DFT results

At the HISS level, a Hf atom occupying an In lattice site next to an O vacancy defect (Hf_In–Vac_O) in bixbyite indium(III) oxide in Ia3̄ (In site surrounded by 6 O atoms averaging 2.19 Å away, m_tot(q = +3) = 0 μB, m_tot(q = +2) = 1 μB) (remark: the pair isn't bound at some charges; from an extrapolated curve; such values missed their lab check) shows a ΔE_rel at q = +2, initial geometry q = +3 of 0.86 eV and a S_HR in charge state +2, from the geometry of charge state +3 of 34.